## CH$_{3}$C(CH)NCCHN on Co/Si-terminated CoSi(100)
r²SCAN+rVV10//rev-vdW-DF2 results
remark: the same calculation in rev-vdW-DF2 missed its lab check; the slab's lower magnetic state isn't used
reaction energy to form it from the gases CH$_{4}$, NH$_{3}$ and H$_{2}$: 7.16 eV

## adsorbed cyclo-C(CC)CCH(O)CCHCH on the (111) surface of molybdenum
RPBE//rev-vdW-DF2 results
remark: the same calculation in rev-vdW-DF2 missed its lab check
reaction energy to form it from the gases CH$_{4}$, H$_{2}$O and H$_{2}$: 10.77 eV

## CH$_{2}$OH on the (10$\bar{1}$1) surface of ruthenium
RPBE//rev-vdW-DF2 results
remark: the same calculation in rev-vdW-DF2 missed its lab check
reaction energy to form it from the gases CH$_{4}$, H$_{2}$O and H$_{2}$: 1.49 eV

## AlBrCl on Al/Sc-terminated Al$_{3}$Sc(111)
optB88-vdW//rev-vdW-DF2 results
remark: the same calculation in rev-vdW-DF2 missed its lab check
formation energy relative to Al(s), HBr(g), HCl(g) and H$_{2}$(g): -3.56 eV

## CCHCH(C)O adsorbed on Ir(111)
optB88-vdW//rev-vdW-DF2 results
remark: the same calculation in rev-vdW-DF2 missed its lab check
reaction energy to form it from the gases CH$_{4}$, H$_{2}$O and H$_{2}$: 5.43 eV

## RhCl(CO) adsorbed on Rh(111) already carrying 6.0 N adatoms per square nanometre, cell cross-section 1.01 nm^2
r²SCAN+rVV10//rev-vdW-DF2 results
remark: the same calculation in rev-vdW-DF2 missed its lab check on clean surfaces; the layer has a lower arrangement that the search missed; the slab's lower magnetic state isn't used
formation energy E$_{f}$ with respect to solid rhodium and gaseous CH$_{4}$, H$_{2}$O, HCl and H$_{2}$: 1.20 eV
ΔE$_{ads}$ relative to the clean surface (positive = weaker adsorption): 0.83 eV

## oxygen interstitial defect in amorphous In-Ga-Zn oxide of metal composition In:Ga:Zn = 3:2:1, at a site where it rests at charge 0 as a peroxide ion, with O bonded to In at 2.13 Å, In at 2.27 Å, and O bonded to In at 2.23 Å, In at 2.25 Å, In at 2.34 Å, Fermi level at the conduction band minimum, against ½O2
HSE06 results
remark: a learned potential made the glass; not checked against measurements, and a related check on crystals missed; one site in one model
energy required to form the defect in charge state 0: 1.15 eV
energy required to form the defect in charge state -2: -0.85 eV

## cyclo-[CH(Si)CHCHCHCH] on Si-terminated TaSi$_{2}$(10$\bar{1}$2)
optB88-vdW//rev-vdW-DF2 results
remark: the same calculation in rev-vdW-DF2 missed its lab check
reaction energy to form it from the gases SiH$_{4}$, CH$_{4}$ and H$_{2}$: 4.68 eV

## interstitial O in amorphous InGaZnO4 of low density (4.75 g/cm³), at a site where it rests at charge 0 as a peroxide ion, with O bonded to Ga at 1.94 Å, Zn at 2.21 Å, and O bonded to Ga at 2.05 Å, In at 2.21 Å, Fermi level at the conduction band minimum, against ½O2
r2SCAN results
remark: a learned potential made the glass; not checked against measurements, and a related check on crystals missed; one site in one model
energy required to form the defect in charge state 0: 0.64 eV

## Ta(CO)$_{2}$ on Al-terminated Al$_{3}$Ta(110)
r²SCAN+rVV10//rev-vdW-DF2 results
remark: the same calculation in rev-vdW-DF2 missed its lab check
formation energy relative to Ta(s), CH$_{4}$(g), H$_{2}$O(g) and H$_{2}$(g): 4.23 eV

## interstitial Cl in amorphous In-Ga oxide (In:Ga = 2:1), at a site where it rests at charge -1 as a chloride ion, with Cl bonded to In at 2.61 Å, In at 2.61 Å, In at 2.89 Å, Fermi level at the conduction band minimum, against ½Cl2
DD-PBE0 results
remark: a learned potential made the glass; not checked against measurements; one site in one model
energy required to form the defect in charge state -1: -0.42 eV

## PF2 adsorbed on Co(0001)
r²SCAN+rVV10//rev-vdW-DF2 results
remark: the same calculation in rev-vdW-DF2 missed its lab check
reaction energy to form it from the gases HF, PH$_{3}$ and H$_{2}$: -2.37 eV

## C2 on Si-terminated CoSi$_{2}$(111) with 8.1 O atoms per nm² preadsorbed, cell cross-section 1.12 nm^2
r²SCAN+rVV10//rev-vdW-DF2 results
remark: the same calculation in rev-vdW-DF2 missed its lab check on clean surfaces; the surface itself rearranges; the layer rearranges into a lower form than its reference; an adsorbed state may be short-lived; the layer has a lower arrangement that the search missed; the search may have missed a lower arrangement of the layer; may include a further rebuilding of the surface
formation energy ΔE$_{f}$ with respect to gaseous CH$_{4}$ and H$_{2}$: 4.03 eV
ΔE$_{ads}$ relative to the clean surface (positive = weaker adsorption): -0.36 eV

## TiHCpCl2 adsorbed on Al-terminated Al3Ti(110)
rev-vdW-DF2 results
remark: this method missed its lab check
formation energy relative to Ti(s), CH$_{4}$(g), HCl(g) and H$_{2}$(g): 0.50 eV

## N_O in amorphous Ga-Zn oxide (Ga:Zn = 1:5), O site with original O–Zn bond lengths of 1.85, 1.94, 2.02 and 2.44 Å, E$_{F}$ at the CBM, referenced to ½N$_{2}$ and ½O$_{2}$
r2SCAN results
remark: a learned potential made the glass; not checked against measurements, and a related check on crystals missed; a single hole may be bound too weakly; one site in one model; includes a lasting rearrangement of the glass
energy required to form the defect in charge state 0: 4.01 eV

## Mo(OH)Cl$_{4}$–MoSi$_{2}$(110) adsorption system (tetragonal substrate, molybdenum/silicon surface termination)
rev-vdW-DF2 results
remark: this method missed its lab check
formation energy relative to Mo(s), HCl(g), H$_{2}$O(g) and H$_{2}$(g): -6.05 eV